Calculated properties

## NiPt2Cu2Ga in P2/m
optB86b-vdW results
remark: doubtful: it includes the strain energy of another functional's geometry
mixing enthalpy with respect to Cmmm Ni₃Cu₂Ga and Cmmm Pt₃Cu₂Ga: -18.51 meV/atom

## Rb₃ClBr₂ in P-3m1, on the lattice of Cs3ClBr2
HSE06+BSE results
EB of the lowest-lying direct exciton: 1.306 eV
spectral position of the lowest-energy bright exciton: 3.773 eV
n at 589 nm including e–h interaction: 1.700